Calculated properties

We ran DFT (r2SCAN) on CaMgS2O8 [P-3m1, No. 164] and found that its electron effective mass is 0.71 electron masses. We ran SCAN on MgAs2 [I4122, No. 98] and found that its electron effective mass is 0.16 electron masses.